gas-phase protolysis MoHCp2(OH) + H2O → MoCp2(OH)2 + H2 / ωB97X-D3(BJ) / internuclear separation of the reacting Mo–H bond in the first reactant: 1.66 angstrom / Mayer bond order of the reacting Mo-H bond in the first reactant: 0.84 / q(Mo) (Hirshfeld, reactant 1): 0.49 e / length of the hydrogen–oxygen bond that reacts in the second reactant: 0.96 angstrom / Mayer bond order of the second reactant's reacting hydrogen–oxygen bond: 1.00